First-principles data

The reaction OH(surface) + 1/2 Br2(g) → Br(surface) + 1/2 O2(g) + 1/2 H2(g) on hydroxylated anatase TiO2 (001) surface, terminal OH density 4.7 nm⁻², following replacement of 3.1 OH nm⁻² by Br (A = 1.28 nm² per surface cell) was studied in HSE06//r²SCAN+rVV10 (remark: not checked against measurements), where its coverage-averaged reaction energy, 0 → this coverage equals 2.09 eV.
The reaction Hf* + F* + HNMe2(g) → Hf(NMe2)* + HF(g) at a top Hf atom (originally bonded to 6 F) on amorphous HfF4 (a-HfF4) (A = 1.39 nm² per surface cell) was studied in rev-vdW-DF2//r²SCAN+rVV10 (remark: not checked against measurements; one site of one small amorphous model), where its ΔE of ligand uptake equals 0.77 eV.
An O atom (bonded to 3 In; 3.67 Å from the defect) at interstitial H (charge +1; as a hydroxyl; nearest metals Zn at 2.2 Å, In at 2.6 Å, In at 2.7 Å, In at 2.8 Å and In at 2.9 Å) in a-InGaZnO (In:Ga:Zn = 10:1:1) was studied in r2SCAN (remark: such values missed their lab check; a learned potential made the glass), where its ¹⁷O quadrupole coupling C_Q (eQV_zz/h) equals -3.20 MHz and its quadrupole asymmetry parameter η equals 0.65.
Within LDA, wurtzite GaN with La on 16.7% of the cation sites ((0001) film at +3% biaxial strain, one quasi-random Ga40La8N48 cell) (remark: not checked against measurements) is found to have an a of 3.384 Å and a cell parameter c of 5.169 Å.